C (carbon), 2D form, uniaxially strained in-plane by +4.8%, normal to a shortest lattice vector, remaining dimensions unchanged by LCBOP (force field) -> lowest Γ-point phonon frequency excluding acoustic modes (imaginary reported as negative) 831.5 1/cm